Simulation summary

- TaVW₂ (F-43m): DFT-r2SCAN formation energy -0.07 eV/atom
- Ra₃Er₄O₉ (R3): DFT-r2SCAN formation energy -3.48 eV/atom
- BeVO₂ (P3m1): r²SCAN+U formation energy -2.36 eV/atom
- Ra2BaUO6 (Fm-3m): DFT-r2SCAN formation energy -3.15 eV/atom